Simulation summary

Formula & Case & Functional & Remark & Maxwellian electron-impact ionization rate coefficient at Te = 2 eV [m³/s] & Maxwellian electron-impact ionization rate coefficient at Te = 3 eV [m³/s] & Maxwellian electron-impact ionization rate coefficient at Te = 5 eV [m³/s] & Maxwellian electron-impact ionization rate coefficient at Te = 10 eV [m³/s] \\
\hline
gaseous ZrFCl2 & name: dichlorofluorozirconium & binary-encounter-Bethe (BEB) theory on Hartree-Fock orbitals with an ωB97M-V threshold & not checked against measurements; Hartree-Fock's electronic state may differ from DFT's & 3e-16 & 2.2e-15 & 1.4e-14 & 7.4e-14 \\